Simulation summary

Task: estimate the r2SCAN+rVV10 result for the (11-24) surface of Rb2In2As2O [P63/mmc].
Answer: γ_surf 0.6 J/m²